DFT results

Q: What does r2SCAN give for YNiGaAl3 (Cmcm)?
A: The electronic density of states at the Fermi level N(EF) is 0.32 per eV per atom.

Task: estimate the r2SCAN result for Ga4 Pd13 Y6 (Im-3m, No. 229).
Answer: electronic density of states at the Fermi level N(EF) 0.41 per eV per atom

Q: What does r2SCAN give for Ga3 Pt1 Sr1 (I4mm, No. 107)?
A: The electronic density of states at the Fermi level N(EF) is 0.39 per eV per atom.

Task: estimate the r2SCAN result for ordered SrAu2In1.5Al0.5 (P-4m2, No. 115).
Answer: electronic density of states at the Fermi level N(EF) 0.42 per eV per atom

Q: What does r2SCAN+U give for orthorhombic EuNiO3 perovskite?
A: The electronic density of states at the Fermi level N(EF) is 0.18 per eV per atom.

Q: What does r2SCAN give for ScMg2Zn9 (R-3m)?
A: The electronic density of states at the Fermi level N(EF) is 0.36 per eV per atom.

Q: What does r2SCAN give for Mn2 Pt1 Rh1 (I4/mmm, No. 139)?
A: The electronic density of states at the Fermi level N(EF) is 1.01 per eV per atom.

Q: What does r2SCAN give for ordered SrAg2Sn0.5Ge1.5 (P-4m2, No. 115)?
A: The electronic density of states at the Fermi level N(EF) is 0.39 per eV per atom.

Task: estimate the r2SCAN result for YIrSi2 (Cmcm).
Answer: electronic density of states at the Fermi level N(EF) 0.40 per eV per atom

Q: What does r2SCAN give for La2YMg3Ir2Pt (Amm2)?
A: The electronic density of states at the Fermi level N(EF) is 0.51 per eV per atom.

Q: What does r2SCAN give for Sc3ZrAs4 (Cmmm)?
A: The electronic density of states at the Fermi level N(EF) is 0.23 per eV per atom.

Task: estimate the r2SCAN result for N2 S1 Sb1 Ti4 (P-6m2, No. 187).
Answer: electronic density of states at the Fermi level N(EF) 0.47 per eV per atom